Computed values

At the rev-vdW-DF2 level, Au₃RhTiHf (space group #99) ((1,1) superlattice) shows a density of electronic states g(E) within roughly 0.4 eV on either side of the Fermi level of 0.634 states/eV per atom.